DFT results

Compound & Space group & Case & Functional & Remark & Theoretical band-gap energy [eV] \\
\hline
tetragonal Ag$_{5}$FCl$_{4}$ & No. 139 & (100) in-plane biaxial strain of +3% & PBEsol & doubtful: the gap is so narrow that the bands may be crossed or inverted & 0.1 \\